Calculated properties

[r²SCAN+SOC] C22H17As (P21): r2SCAN band gap with spin-orbit coupling = 2.02 eV
[HSE06 hybrid DFT] ThGeI6 (P-31m): calculated band gap = 2.86 eV
[r²SCAN shifted to the HSE06 gap+SOC] Bi5Ga3Cl12 (R-3c): ordinary-ray index of refraction at a wavelength of 589 nm = 2.47, refractive index nc at 589 nm = 2.74
[r2SCAN meta-GGA] Fe2TaSn (Fm-3m): average Bader volume of Fe = 13.2 Å³, average Bader volume of Ta = 14.9 Å³, average Bader volume of Sn = 17.5 Å³
[r2SCAN meta-GGA] Hf2Al (P63/mmc): D(EF) with spin-orbit interaction = 0.78 per eV per atom, atomisation energy per atom including spin-orbit effects = 5.52 eV per atom
[r2SCAN meta-GGA] YZrFe4Si4 (P4/mmm): log-log slope of magnetic moment versus volume = 0.69, bulk modulus = 142 GPa
[r2SCAN meta-GGA] Ni12GaAs3 (P4/mmm): volume per atom = 11.1 A^3/atom
[r²SCAN+rVV10 shifted to the HSE06 gap] La4O4ICl3 (P4mm): ordinary-ray index of refraction at a wavelength of 589 nm = 2.08, refractive index nc at 589 nm = 2.04
[HSE06 hybrid DFT] Mn2FeV3(PO4)6 (P1): calculated band gap = 1.82 eV
[r2SCAN meta-GGA] Sc6Cu2Al (Immm): Sc 3d PDOS at EF (states/eV/Sc atom) = 0.90, Cu 3d PDOS at EF (states/eV/Cu atom) = 0.13, Al 3p PDOS at EF (states/eV/Al atom) = 0.33
[r²SCAN+rVV10] TiOF2 (C2221): compression modulus = 61 GPa
[r²SCAN+U] Li3MnV(PO4)3 (P-1): maximum sphere-projected spin moment = 4.24 Bohr magnetons
[r²SCAN+rVV10] Ba6Sb3O2 (I4/mmm): hyperbolic bandwidth = 0.00 eV, average imaginary part of the interband relative permittivity (800–2500 nm) = 3.0
[r2SCAN meta-GGA] LiPdIrF6 (P-31c): valence-band separation Ev1 − Ev2 within the VBM spin channel = 0.00 eV
[r2SCAN meta-GGA] Ba3Pd2Ag (R-3c): N(EF) = 0.61 per eV per atom
[r2SCAN meta-GGA] SrAu10Al2 (Fmmm): intraband plasma frequency = 4.66 eV, Fermi velocity vF (rms) = 8.01 ×10⁵ m/s, resistivity–mean free path product (ρλ) = 19.5 ×10⁻¹⁶ Ω m², minimum plasma frequency = 4.18 eV, maximum plasma frequency = 4.95 eV, ρ0λ along the best axis = 17.4 ×10⁻¹⁶ Ω m²